Computed values

crystal, system, method, polarization-dependent reflectance difference (500 nm) [points]
2H-tantalum disulfide, "wavelength: 500, thickness: 10", r2SCAN meta-GGA, 6